When K2Be2TeS4 [Cmcm, no. 63] is calculated with r2SCAN+rVV10 (remark: without LO-TO splitting), the top zone-centre optical mode is 619 cm^-1.

We ran DFT (r2SCAN) on Li2CaSnS4 [I-42m, no. 121] (remark: without LO-TO splitting) and found that its top zone-centre optical mode is 400 cm^-1.

When Cs6KAgO2 [P-6m2, no. 187] is calculated with DFT (r2SCAN) (remark: without LO-TO splitting), the top zone-centre optical mode is 286 cm^-1.

We ran r2SCAN+rVV10 on RbTaOCl4 [Pmn21, no. 31] (remark: without LO-TO splitting) and found that its top zone-centre optical mode is 596 cm^-1.